amorphous HfO2 with 6.7 F per nm², N atom (bonded to N) of intact adsorbed N2O, coverage 0.84 per nm² by HSE06 ΔSCF on r2SCAN+rVV10 geometries (remark: not checked against measurements; one small patch, and a learned potential made the glass; the surface is metastable, as it has a lower form; less sure, as electrons probably drifted into a level that the hole pulls down) -> core-level N 1s binding-energy shift (relative to N bonded to N in gaseous N2O) -0.21 eV